DFT results

When RuO4 adsorbed on a full inhibitor layer of butyltrihydroxysilane (bound by Si(nBu)(OH)3 + H* → SiC4H11O2* + H2O; 2.8 per nm²) on amorphous SiO2 with 4.1 OH per nm² (1.45 nm² cell, gas at 10 Pa) is calculated with transition-state theory on optB88-vdW//r2SCAN+rVV10 (remark: not checked against measurements; one patch of a glass that a learned potential made; the slab has a lower form; with estimated vibrations), the common logarithm of the fraction of sites occupied by the intact molecule at equilibrium at 250 °C, disregarding reactions is -7.4.

We ran transition-state theory on rev-vdW-DF2//r2SCAN+rVV10 on HfI4 adsorbed on a full inhibitor layer of bis(dimethylamino)dimethylsilane (bound by SiMe2(NMe2)2 → SiC6H17N2* + ½ H2; 1.9 per nm²) on bare Ru(0001) (1.57 nm² cell, gas at 10 Pa) (remark: not checked against measurements; it binds more strongly between the inhibitors; with estimated vibrations) and found that its common logarithm of the fraction of sites occupied by the intact molecule at equilibrium at 250 °C, disregarding reactions is -10.7.

We ran transition-state theory on rev-vdW-DF2//r2SCAN+rVV10 on HfI4 adsorbed on a full inhibitor layer of ethanol (bound by EtOH → C2H5O* + ½ H2; 6.7 per nm²) on bare W(110) (1.48 nm² cell, gas at 10 Pa) (remark: not checked against measurements; with estimated vibrations) and found that its common logarithm of the fraction of sites occupied by the intact molecule at equilibrium at 250 °C, disregarding reactions is -9.8.

When bis(ethylcyclopentadienyl)ruthenium adsorbed on a full inhibitor layer of aniline (bound by aniline + OH* → C6H6N* + H2O; 4.5 per nm²) on OH-terminated amorphous Al₂O₃ (7.2 OH nm⁻²) (1.11 nm² cell, gas at 10 Pa) is calculated with transition-state theory on HSE06-D3(BJ)//r2SCAN+rVV10 (remark: not checked against measurements; one patch of a glass that a learned potential made; the slab has a lower form; with estimated vibrations), the common logarithm of the fraction of sites occupied by the intact molecule at equilibrium at 250 °C, disregarding reactions is -8.2.